Calculated properties

Calculations on tellurium on the indium site in ε-indium sulphide (1 in every 16 substituted) with DFT-LDA (remark: doubtful: it includes the strain energy of another functional's geometry) yield a substitution energy of 2.64 eV.
Calculations on selenium on the sulfur site (site 2 of 3) in arsenic(V) sulfide (space group No. 15) (1 in every 20 substituted) with HSE06+D3(BJ) (remark: doubtful: it includes the strain energy of another functional's geometry) yield a substitution energy of 0.15 eV.
Calculations on bismuth on the tin site in SnGe11 (space group No. 8) (1 in every 4 substituted) with DFT (PBEsol) yield a substitution energy of 0.91 eV.
Calculations on S substituting for O (site 2 of 4) in InCuGa2O4 (space group P-1) (1 in 16) with r2SCAN meta-GGA yield a substitution energy of 2.25 eV.
Calculations on antimony on the bismuth site (site 1 of 2) in bismuth disulfide (space group No. 12) (1 in every 12 substituted) with r²SCAN+rVV10 (remark: doubtful: it includes the strain energy of another functional's geometry) yield a substitution energy of 0.36 eV.
With DFT (PBEsol), we obtain for lead on the niobium site in rhombohedral potassium niobium oxide (1 in every 7 substituted) a substitution energy of 8.59 eV.
With DFT (PBEsol), we obtain for iron on the silver site in silver aluminum disulfide (space group No. 156) (1 in every 9 substituted) a substitution energy of 1.39 eV.
Calculations on lead on the aluminum site in manganese aluminum (space group No. 123) (1 in every 16 substituted) with BLYP (remark: doubtful: it includes the strain energy of another functional's geometry) yield a substitution energy of 3.04 eV.